First-principles data

Q: What does DFT-r2SCAN give for orthorhombic Zn2SnSiN4 (space group Pmn21, #31)?
A: The calculated non-polar reference's band gap is 0.96 eV.

Task: estimate the DFT-r2SCAN result for hexagonal Zn2Sn3O8 (space group P63mc, #186).
Answer: refractive indices for light polarised (across c) 2.052 and refractive indices for light polarised (along c) 1.895

Task: estimate the DFT-r2SCAN result for BaAlF5 (space group P212121) (at 600 K).
Answer: lattice thermal conductivity (a) 1.2 W/(m K), lattice thermal conductivity (b) 0.97 W/(m K) and lattice thermal conductivity (c) 1.0 W/(m K)

Task: estimate the r²SCAN+U result for triclinic K2Mn(SO4)2·2H2O (space group P-1, #2).
Answer: rms displacement at 298 K (K, a) 0.131 Å, rms displacement at 298 K (K, b) 0.147 Å, rms displacement at 298 K (K, c) 0.158 Å, rms displacement at 298 K (Mn, a) 0.111 Å, rms displacement at 298 K (Mn, b) 0.110 Å and rms displacement at 298 K (Mn, c) 0.108 Å

Task: estimate the r²SCAN with spin–orbit coupling result for hole transport in orthorhombic SrCaZnAsP (space group Cmc21, #36) (remark: The undoped crystal's own electrons and holes change the coefficient by 10 μV/K or more up to 10¹⁸ per cm³ at 900 K, and the second set's often at heavier doping and lower temperature too. Those values hang on the gap, and on giving electrons and holes the same relaxation time. r2SCAN usually makes a gap too narrow. HSE06 gives these bands a gap of 1.39 eV).
Answer: highest power factor over relaxation time (with a coefficient of at least 100 microvolt per K, 600 K) 17 ×10¹⁰ W/(m K² s)

Task: estimate the HSE06 with spin–orbit coupling result for electrons in AgCuInGaTe4 (space group I-4).
Answer: highest power factor over relaxation time (300 K) 3.1 ×10¹⁰ W/(m K² s), highest power factor over relaxation time (600 K) 11 ×10¹⁰ W/(m K² s) and highest power factor over relaxation time (900 K) 25 ×10¹⁰ W/(m K² s)

Task: estimate the DFT-r2SCAN result for SrMg2Ga2N4 (space group Cm).
Answer: strongest infrared line 463 cm-1, strongest infrared line's intensity 1323 km/mol, total infrared intensity 8358 km/mol and highest polar longitudinal frequency 737 cm-1

Q: What does DFT-r2SCAN give for AgTaF6 (space group P42/mcm) (remark: has imaginary modes)?
A: The electronic permittivity is 2.47, the refractive index is 1.57, the birefringence is 0.006, the reflectance below the gap is 0.049, the electronic polarisability is 9.24 Å³ per formula unit and the highest polar longitudinal frequency is 659 cm-1.

Task: estimate the DFT-r2SCAN result for Sr3Ga3Ge2SbO14 (space group P321) (at 300 K).
Answer: cubic forces at classical thermal displacements percent of harmonic 16, four phonon percent of heat carrying phonons scattering 17 and tunnelling percent of conductivity 26

Q: What does r²SCAN+U and HSE06 give for rhombohedral MgCrTi(PO4)3 (space group R3c, #161)?
A: The highest polar longitudinal frequency is 1286 cm-1.

Task: estimate the HSE06 with spin–orbit coupling result for electrons in the conduction band of tetragonal MgHfWO6 (space group P42nm, #102).
Answer: Seebeck coefficient at 600 K (doping 1e+18 per cm³) -739 μV/K, Seebeck coefficient at 600 K (doping 1e+19 per cm³) -541 μV/K, Seebeck coefficient at 600 K (doping 1e+20 per cm³) -343 μV/K and Seebeck coefficient at 600 K (doping 1e+21 per cm³) -152 μV/K

Task: estimate the DFT-r2SCAN result for monoclinic K2LiBO3 (space group C2, #5).
Answer: switching barrier upper bound 93.0 meV/atom, polar well depth upper bound 93.0 meV/atom and non-polar reference's energy above the crystal 93.0 meV/atom